At the r2SCAN+U level, MgMnGaO<sub>4</sub> (space group #91) shows an electrons per atom (filled shells, O 2p) of 5.2 and a band centre from the valence band top (filled shells, O 2p) of -3.63 eV.
According to r2SCAN+U+rVV10, Fr<sub>3</sub>MnBr<sub>5</sub> (space group #140) has an electrons per atom (filled shells, Mn 3d) of 5.2, a band centre from the valence band top (filled shells, Mn 3d) of -2.92 eV, an electrons per atom (filled shells, Br 4p) of 5.7 and a band centre from the valence band top (filled shells, Br 4p) of -1.26 eV.
According to r2SCAN meta-GGA, ScNi<sub>6</sub>Ge<sub>4</sub> (space group #187) has an electrons per atom (filled shells, Ge 4p) of 3.1 and a band centre from the Fermi level (filled shells, Ge 4p) of -4.30 eV.
At the r2SCAN meta-GGA level, KLu(SO4)2 (space group R-3) shows an electrons per atom (filled shells, S 3p) of 1.2, a band centre from the valence band top (filled shells, S 3p) of -6.00 eV, an electrons per atom (filled shells, O 2p) of 4.9 and a band centre from the valence band top (filled shells, O 2p) of -2.65 eV.
According to r2SCAN meta-GGA, Mg<sub>3</sub>Rh<sub>4</sub>Ga (space group #123) has an electrons per atom (filled shells, Rh 4d) of 8.7, a band centre from the Fermi level (filled shells, Rh 4d) of -1.95 eV, an electrons per atom (filled shells, Ga 4s) of 1.2, a band centre from the Fermi level (filled shells, Ga 4s) of -6.92 eV, an electrons per atom (filled shells, Ga 4p) of 2.4 and a band centre from the Fermi level (filled shells, Ga 4p) of -3.38 eV.
At the r2SCAN meta-GGA level, La<sub>2</sub>Cu<sub>2</sub>Zn (space group #65) shows an electrons per atom (filled shells, La 5d) of 2.5, a band centre from the Fermi level (filled shells, La 5d) of -1.98 eV, an electrons per atom (filled shells, La 4f) of 0.2, a band centre from the Fermi level (filled shells, La 4f) of -1.47 eV, an electrons per atom (filled shells, Cu 3d) of 9.7 and a band centre from the Fermi level (filled shells, Cu 3d) of -3.36 eV.
According to r2SCAN meta-GGA, LaP<sub>3</sub>O<sub>9</sub> (lanthanum metaphosphate) (space group #20) has an electrons per atom (filled shells, La 5d) of 1.0, a band centre from the valence band top (filled shells, La 5d) of -3.60 eV, an electrons per atom (filled shells, La 4f) of 0.2, a band centre from the valence band top (filled shells, La 4f) of -2.41 eV, an electrons per atom (filled shells, P 3p) of 1.1 and a band centre from the valence band top (filled shells, P 3p) of -5.80 eV.
At the r2SCAN+U level, Ce<sub>3</sub>AmV<sub>4</sub>O<sub>16</sub> (space group #115) shows an electrons per atom (filled shells, Ce 5d) of 1.1, a band centre from the Fermi level (filled shells, Ce 5d) of -5.32 eV, an electrons per atom (filled shells, Ce 4f) of 1.2, a band centre from the Fermi level (filled shells, Ce 4f) of -0.49 eV, an electrons per atom (filled shells, Am 6d) of 1.1 and a band centre from the Fermi level (filled shells, Am 6d) of -5.28 eV.
According to r2SCAN+rVV10, LiTlHPO<sub>3</sub> (space group #5) has an electrons per atom (filled shells, Tl 6s) of 1.8, a band centre from the valence band top (filled shells, Tl 6s) of -2.57 eV, an electrons per atom (filled shells, Tl 6p) of 0.6, a band centre from the valence band top (filled shells, Tl 6p) of -2.84 eV, an electrons per atom (filled shells, H 1s) of 1.1 and a band centre from the valence band top (filled shells, H 1s) of -4.14 eV.
According to r2SCAN meta-GGA, Ba<sub>2</sub>Sc<sub>2</sub>Mg<sub>15</sub> (space group #166) has an electrons per atom (filled shells, Ba 5p) of 6.0, a band centre from the Fermi level (filled shells, Ba 5p) of -13.86 eV, an electrons per atom (filled shells, Sc 3d) of 2.1 and a band centre from the Fermi level (filled shells, Sc 3d) of -0.92 eV.
According to r2SCAN meta-GGA, Zr<sub>5</sub>AgIn<sub>3</sub> (space group #193) has an electrons per atom (filled shells, Zr 4d) of 3.1, a band centre from the Fermi level (filled shells, Zr 4d) of -1.31 eV, an electrons per atom (filled shells, Ag 4d) of 9.8, a band centre from the Fermi level (filled shells, Ag 4d) of -4.82 eV, an electrons per atom (filled shells, In 5s) of 1.2 and a band centre from the Fermi level (filled shells, In 5s) of -5.79 eV.
At the r2SCAN meta-GGA level, SrPdAgAs<sub>2</sub> (space group #129) shows an electrons per atom (filled shells, Pd 4d) of 9.2, a band centre from the Fermi level (filled shells, Pd 4d) of -3.74 eV, an electrons per atom (filled shells, Ag 4d) of 9.8, a band centre from the Fermi level (filled shells, Ag 4d) of -4.78 eV, an electrons per atom (filled shells, As 4s) of 1.8 and a band centre from the Fermi level (filled shells, As 4s) of -11.08 eV.
According to r2SCAN meta-GGA, EuBi<sub>2</sub>O<sub>4</sub>Cl (space group #123) has an electrons per atom (filled shells, Bi 6p) of 1.4, a band centre from the valence band top (filled shells, Bi 6p) of -3.63 eV, an electrons per atom (filled shells, O 2p) of 4.9, a band centre from the valence band top (filled shells, O 2p) of -2.49 eV, an electrons per atom (filled shells, Cl 3p) of 5.6 and a band centre from the valence band top (filled shells, Cl 3p) of -2.21 eV.
According to r2SCAN meta-GGA, Nb<sub>5</sub>Au<sub>4</sub>Si<sub>4</sub> (space group #87) has an electrons per atom (filled shells, Nb 4d) of 4.4, a band centre from the Fermi level (filled shells, Nb 4d) of -2.49 eV, an electrons per atom (filled shells, Au 5d) of 9.6, a band centre from the Fermi level (filled shells, Au 5d) of -5.73 eV, an electrons per atom (filled shells, Si 3p) of 3.0 and a band centre from the Fermi level (filled shells, Si 3p) of -4.15 eV.
According to r2SCAN meta-GGA, La<sub>2</sub>TiVN<sub>5</sub> (space group #36) has an electrons per atom (filled shells, V 3d) of 3.2, a band centre from the valence band top (filled shells, V 3d) of -3.14 eV, an electrons per atom (filled shells, N 2p) of 4.0 and a band centre from the valence band top (filled shells, N 2p) of -2.22 eV.
At the r2SCAN+U level, SrCo<sub>6</sub>O<sub>11</sub> (space group #194) shows an electrons per atom (filled shells, Co 3d) of 7.0, a band centre from the valence band top (filled shells, Co 3d) of -3.18 eV, an electrons per atom (filled shells, O 2p) of 5.0 and a band centre from the valence band top (filled shells, O 2p) of -3.68 eV.